wurtzite GaN (P63mc, #186), manganese dopant on a gallium site adjacent to a lithium dopant on a gallium site, charge -1, Cs symmetry, local vibrational mode: the highest of 7, mostly of atoms other than the defect's Li; DFT (r2SCAN) (remark: may lie within the host's longitudinal optical band); harmonic ¹⁴N → ¹⁵N isotope shift for an N atom 2.19 Å from the defect Li atom: -8.6 cm-1
CH3CH2I* → CH2CH2I* + H* on acac-precovered Mo(110) (2.3 acac/nm²), 1.75 nm² cell, acac: acetylacetonate; harmonic transition-state theory on optB88-vdW//rev-vdW-DF2 (remark: the same calculation in rev-vdW-DF2 missed its lab check on clean surfaces' barriers; the layer has a lower arrangement that the search missed; the path may rise further; any barrier to entering the layer is left out; only an estimate, as no saddle converged; may be too fast, as any rise to the separated fragments isn't counted; a reactant or product has no intact minimum; further bonds break past the saddle); decadic logarithm of the reactive sticking coefficient at 300 °C in the absence of blocking by the layer: -0.2